Computed values

Q: What does HSEsol give for Co2IrNb (P4/mmm, tetragonal) (+1.6% biaxial strain in the (110) plane)?
A: The DOS near E_F (about ±0.2 eV) is 0.313 states/eV per atom, the mean Fermi velocity ⟨v_F⟩ is 5.383 10⁵ m/s, the strain energy E_s is 12.25 meV atom⁻¹ and the average of the two in-plane principal stresses (tension taken as positive) is 9.715 GPa.

Q: What does GAM give for RuTi2 (I4/mmm, tetragonal)?
A: The DOS near E_F (about ±0.2 eV) is 1.127 states/eV per atom and the mean Fermi velocity ⟨v_F⟩ is 2.658 10⁵ m/s.

Q: What does MS2 give for S3SeVW (P3m1, trigonal) (+1.5% biaxial strain in the (0001) plane, other dimensions held)?
A: The DOS near E_F (about ±0.2 eV) is 0.236 states/eV per atom, the near-E_F spin polarization is -34.80 % and the maximum site-projected spin moment is 1.024 μB.

Task: estimate the r2SCAN meta-GGA result for AgCa2Pt3 (R-3m, rhombohedral).
Answer: DOS near E_F (about ±0.2 eV) 0.499 states/eV per atom

Q: What does HISS+SOC give for MoTa2W3 (Cmm2, orthorhombic)?
A: The DOS near E_F (about ±0.2 eV) is 0.462 states/eV per atom.

Task: estimate the HSE06+D3(BJ) result for 3R-tantalum disulfide.
Answer: DOS near E_F (about ±0.2 eV) 0.586 states/eV per atom and mean Fermi velocity ⟨v_F⟩ 3.486 10⁵ m/s

Task: estimate the DFT (PBEsol) result for CHf2N3V2 (P4/mmm, tetragonal).
Answer: DOS near E_F (about ±0.2 eV) 0.636 states/eV per atom, near-E_F spin polarization 25.18 %, arithmetic mean of the Voigt and Reuss shear moduli 180.5 GPa, polycrystalline Young's modulus (Hill) 444.3 GPa, elastic constant C11 634.7 GPa and elastic constant C12 134.5 GPa

Q: What does r2SCAN meta-GGA give for Al2NP (P-4m2) (-2.4% uniaxial strain along [100], other dimensions held) (remark: doubtful: the average over energy may be far from the value at the Fermi level itself, and can even change the other way)?
A: The DOS near E_F (about ±0.2 eV) is 0.080 states/eV per atom.

Task: estimate the r2SCAN+D3(BJ) result for S6SnTaZr (P3m1, trigonal) (at 3 GPa).
Answer: DOS near E_F (about ±0.2 eV) 0.270 states/eV per atom

Task: estimate the rVV10 result for AlGaNSb (R3m, rhombohedral).
Answer: DOS near E_F (about ±0.2 eV) 0.210 states/eV per atom

Task: estimate the HSE06 hybrid DFT result for HfTiMoZn (P4mm).
Answer: DOS near E_F (about ±0.2 eV) 0.657 states/eV per atom and mean Fermi velocity ⟨v_F⟩ 4.130 10⁵ m/s

Task: estimate the r2SCAN meta-GGA result for Zr2B (R3m).
Answer: DOS near E_F (about ±0.2 eV) 0.659 states/eV per atom